| formula | system | theory | remark | result |
|---|---|---|---|---|
| single layer of WSe₂ | recoil ejection of Se from the surface, kick 25° from the outward normal at a random open azimuth to the Se atom, which has 3 Se-W bonds to the surface and is outermost, 1.51 nm² cell at 0 K | RPBE on r²SCAN geometries | not checked against measurements | neutral Se removal energy at frozen geometry 5.01 eV |
| initially bare Si(100), with buckled dimers (p(2×2)), then modified (added HF: 5.1 per nm²) | recoil ejection of H from the surface, kick along the outward normal to the H atom, which has 1 H-Si bond to the surface and is outermost, 1.18 nm² cell at 0 K | r²SCAN+rVV10 on r²SCAN geometries | the same calculation in r2SCAN missed its lab check on differences between elements' cohesive energies | neutral H removal energy at frozen geometry 3.52 eV |
| Si0.5Ge0.5(100)-(2×1), with one H on each dimer atom, then modified (added HF: 3.3 per nm²) | recoil ejection of SiF3 from the surface, kick along the outward normal to the group SiF3 as a whole, which has 1 Si-Ge bond to the surface and whose Si lies 1.40 Å below the highest atom, 1.22 nm² cell at 0 K | RPBE on r²SCAN geometries | not checked against measurements | unrelaxed removal energy of neutral SiF₃ (all atoms fixed) 2.53 eV |
| fluorinated monoclinic HfO2(001), with 7.6 bridging F per nm² | recoil ejection of F from the surface, kick 25° from the outward normal at a random open azimuth to the F atom, which has 2 F-Hf bonds to the surface and is outermost, 1.06 nm² cell at 0 K | RPBE on r²SCAN geometries | not checked against measurements | neutral F removal energy at frozen geometry 6.78 eV |